First-principles data

r2SCAN with HSE06 band edges predicts that interstitial Au in α-Al2O3 in R-3c (in the growth that favours it most, with chemical potentials relative to the elements of 0 eV for Au) (remark: a lower state may be missing; an unsure finite-size correction; the guest may have taken a host atom's site; not checked against measurements) has a formation energy with Fermi level at valence band top (charge +5) of -0.38 eV, a formation energy with Fermi level at valence band top (charge +4) of 0.25 eV and a formation energy with Fermi level at valence band top (charge +3) of 1.63 eV.